Computed values

- clean RuAl(110), Si atom (bonded to 2 H, and to 2 Ru of the surface) of intact adsorbed SiH2, at a coverage of 1.00/nm²: r2SCAN ΔSCF on r2SCAN+rVV10 geometries (remark: not checked against measurements; at best metastable, as a reacted form is lower) core-level Si 2p3/2 binding-energy shift (relative to Si bonded to 2 H in gaseous SiH2, after adding the adsorbate-free surface's work function) -4.85 eV, initial-state part of the Si 2p3/2 shift (relative to Si bonded to 2 H in gaseous SiH2, after adding the adsorbate-free surface's work function) -0.62 eV, final-state (screening) part of the Si 2p3/2 shift (relative to Si bonded to 2 H in gaseous SiH2, after adding the adsorbate-free surface's work function) -4.23 eV
- a-SiO2 (4.1 OH/nm²), Si atom (in a molecule with no bond to the surface; bonded to 2 H and 2 N) of intact adsorbed SiH2(NHtBu)2, at a coverage of 0.69/nm²: HSE06 ΔSCF on r2SCAN+rVV10 geometries (remark: not checked against measurements; one small patch, and a learned potential made the glass; the surface is metastable, as it has a lower form) core-level Si 2p3/2 binding-energy shift (relative to Si bonded to 2 H and 2 N in gaseous SiH2(NHtBu)2) 0.14 eV
- Mo(110) slab with a p(2×1) array of O adatoms in threefold-coordinated hollows (½ monolayer), Si atom (bonded to O and 3 C) of intact adsorbed SiMe3(OMe), at a coverage of 0.89/nm²: RPBE ΔSCF on r2SCAN+rVV10 geometries (remark: not checked against measurements; at best metastable, as a reacted form is lower; the hole is probably overscreened in this small cell) core-level Si 2p3/2 binding-energy shift (relative to Si bonded to O and 3 C in gaseous SiMe3(OMe), after adding the adsorbate-free surface's work function) 0.03 eV
- a-Al2O3 (7.2 OH/nm²), Si atom (bonded to F and 3 C) of intact adsorbed SiMe3F, at a coverage of 0.90/nm²: HSE06 ΔSCF on r2SCAN+rVV10 geometries (remark: not checked against measurements; one small patch, and a learned potential made the glass; the surface is metastable, as it has a lower form) core-level Si 2p3/2 binding-energy shift (relative to Si bonded to F and 3 C in gaseous SiMe3F) 0.29 eV
- O-covered Ir(111) (0.25 ML, fcc sites, 2×2), Si atom (bonded to N and 3 C; one of 2 alike) of intact adsorbed SiMe3(NHSiMe3), at a coverage of 0.98/nm²: RPBE ΔSCF on r2SCAN+rVV10 geometries (remark: not checked against measurements) core-level Si 2p3/2 binding-energy shift (relative to Si bonded to N and 3 C in gaseous SiMe3(NHSiMe3), after adding the adsorbate-free surface's work function) -0.50 eV
- a-HfO2 (6.7 OH/nm²), Si atom (in C3H9Si; bonded to 3 C, and to O of the surface) of the adsorbed product of the step O-H* + SiMe3(NMe2) → O-SiMe3* + HNMe2, at a coverage of 0.84/nm²: PBEsol ΔSCF on r2SCAN+rVV10 geometries (remark: not checked against measurements; one small patch, and a learned potential made the glass; the product may have lower forms) core-level Si 2p3/2 binding-energy shift (relative to Si bonded to N and 3 C in gaseous SiMe3(NMe2)) -0.77 eV
- adsorbate-free Cu (111) facet, Si atom (bonded to 2 N and 2 C) of intact adsorbed SiMe2(NMe2)2, at a coverage of 1.14/nm²: r2SCAN ΔSCF on r2SCAN+rVV10 geometries (remark: not checked against measurements; the hole is probably overscreened in this small cell) core-level Si 2p3/2 binding-energy shift (relative to Si bonded to 2 N and 2 C in gaseous SiMe2(NMe2)2, after adding the adsorbate-free surface's work function) 0.74 eV, final-state (screening) part of the Si 2p3/2 shift (relative to Si bonded to 2 N and 2 C in gaseous SiMe2(NMe2)2, after adding the adsorbate-free surface's work function) -1.70 eV
- adsorbate-free Ru (0001) facet, Si atom (in C6H14NSi; bonded to N, and to 3 Ru of the surface) of reacted SiH3(NiPr2) (split into C6H14NSi (on Ru) and 3 × H (on Ru)), at a coverage of 0.99/nm²: r2SCAN ΔSCF on r2SCAN+rVV10 geometries (remark: not checked against measurements; other products may be lower) core-level Si 2p3/2 binding-energy shift (relative to Si bonded to 3 H and N in gaseous SiH3(NiPr2), after adding the adsorbate-free surface's work function) -2.24 eV, initial-state part of the Si 2p3/2 shift (relative to Si bonded to 3 H and N in gaseous SiH3(NiPr2), after adding the adsorbate-free surface's work function) 1.23 eV, final-state (screening) part of the Si 2p3/2 shift (relative to Si bonded to 3 H and N in gaseous SiH3(NiPr2), after adding the adsorbate-free surface's work function) -3.47 eV
- amorphous Si3N4 with 4.3 NH2 and 4.3 NH per nm², Si atom (in F3Si; bonded to 3 F, and to N of the surface) of reacted SiF4 (split into F3Si (on N) and F (on Si)), coverage 0.86 per nm²: PBEsol ΔSCF on r2SCAN+rVV10 geometries (remark: not checked against measurements; one small patch, and a learned potential made the glass; the surface is metastable, as it has a lower form; other products may be lower) core-level Si 2p3/2 binding-energy shift (relative to Si bonded to 4 F in gaseous SiF4) -3.95 eV
- bare CoSi2(111), ending in a Si-Co-Si trilayer, Si atom (in ClHSi; bonded to H and Cl, and to Co and Si of the surface) of reacted SiH2Cl2 (split into ClH2Si (on Co and Si) and Cl (on Co and Si)), coverage 0.91 per nm²: r2SCAN ΔSCF on r2SCAN+rVV10 geometries (remark: not checked against measurements; other products may be lower) core-level Si 2p3/2 binding-energy shift (relative to Si bonded to 2 H and 2 Cl in gaseous SiH2Cl2, after adding the adsorbate-free surface's work function) -2.96 eV, initial-state part of the Si 2p3/2 shift (relative to Si bonded to 2 H and 2 Cl in gaseous SiH2Cl2, after adding the adsorbate-free surface's work function) 0.27 eV, final-state (screening) part of the Si 2p3/2 shift (relative to Si bonded to 2 H and 2 Cl in gaseous SiH2Cl2, after adding the adsorbate-free surface's work function) -3.23 eV
- bare monoclinic ZrO2(-111), Si atom (bonded to 3 C and Cl) of intact adsorbed SiMe3Cl, coverage 0.75 per nm²: PBEsol ΔSCF on r2SCAN+rVV10 geometries (remark: not checked against measurements; at best metastable, as a reacted form is lower) core-level Si 2p3/2 binding-energy shift (relative to Si bonded to 3 C and Cl in gaseous SiMe3Cl) -0.20 eV
- Si(100)-p(2×2) (clean, buckled dimers), Si atom (in SiH3; bonded to 3 H, and to Si of the surface) of reacted SiH3Cl (split into SiH3 (on Si) and Cl (on Si)), at a coverage of 0.85/nm²: PBEsol ΔSCF on r2SCAN+rVV10 geometries (remark: not checked against measurements; other products may be lower) core-level Si 2p3/2 binding-energy shift (relative to Si bonded to 3 H and Cl in gaseous SiH3Cl) -2.89 eV
- bare amorphous InGaZnO4, Si atom (bonded to 3 H and N; Si-N 1.78 Å) of intact adsorbed trisilylamine, coverage 0.86 per nm²: HSE06 ΔSCF on r2SCAN+rVV10 geometries (remark: not checked against measurements; one small patch, and a learned potential made the glass; at best metastable, as a reacted form is lower) core-level Si 2p3/2 binding-energy shift (relative to Si bonded to 3 H and N in gaseous SiH3(NSi2H6)) -0.47 eV
- adsorbate-free W (110) facet, Si atom (in C5H15N2Si; bonded to 2 N and C, and to 2 W of the surface) of reacted SiMe2(NMe2)2 (split into C5H15N2Si (on W) and CH3 (on W)), at a coverage of 0.88/nm²: RPBE ΔSCF on r2SCAN+rVV10 geometries (remark: not checked against measurements; other products may be lower) core-level Si 2p3/2 binding-energy shift (relative to Si bonded to 2 N and 2 C in gaseous SiMe2(NMe2)2, after adding the adsorbate-free surface's work function) -0.94 eV
- clean C54-TiSi2(001) slab, Si atom (bonded to 3 Cl and Si, and to Si of the surface) of intact adsorbed Si2Cl6, at a coverage of 0.64/nm²: PBEsol ΔSCF on r2SCAN+rVV10 geometries (remark: not checked against measurements; the thin slab distorts; the surface is metastable, as it has a lower form; partly dissociated, with a bond stretched by over 18%; at best metastable, as a reacted form is lower; a bond of the surface opens) core-level Si 2p3/2 binding-energy shift (relative to Si bonded to 3 Cl and Si in gaseous Si2Cl6, after adding the adsorbate-free surface's work function) -3.94 eV
- bare NiAl(110), Si atom (in Cl5Si2; bonded to 2 Cl and Si, and to Ni of the surface) of reacted Si2Cl6 (split into Cl5Si2 (on Ni) and Cl (on Al and Ni)), coverage 1.08 per nm²: RPBE ΔSCF on r2SCAN+rVV10 geometries (remark: not checked against measurements; other products may be lower) core-level Si 2p3/2 binding-energy shift (relative to Si bonded to 3 Cl and Si in gaseous Si2Cl6, after adding the adsorbate-free surface's work function) -3.38 eV
- clean MgO(100), Si atom (bonded to 3 C and Cl) of intact adsorbed SiMe3Cl, at a coverage of 0.71/nm²: HSE06 ΔSCF on r2SCAN+rVV10 geometries (remark: not checked against measurements; at best metastable, as a reacted form is lower) core-level Si 2p3/2 binding-energy shift (relative to Si bonded to 3 C and Cl in gaseous SiMe3Cl) -0.45 eV
- (111)-oriented TiN with O on every N site of the next growth layer and H attached to one of every three such O atoms, Si atom (in C6H19N2Si, which has no bond to the surface; bonded to 2 N and 2 C) of reacted SiMe2(NMe2)2 (turned into C6H19N2Si (with H from the slab, with no bond to the surface)), at a coverage of 1.08/nm²: PBEsol ΔSCF on r2SCAN+rVV10 geometries (remark: not checked against measurements; an idealized termination; other products may be lower; the hole is probably overscreened in this small cell; a charge-transfer final state, so the main line may lie higher) core-level Si 2p3/2 binding-energy shift (relative to Si bonded to 2 N and 2 C in gaseous SiMe2(NMe2)2, after adding the adsorbate-free surface's work function) 0.79 eV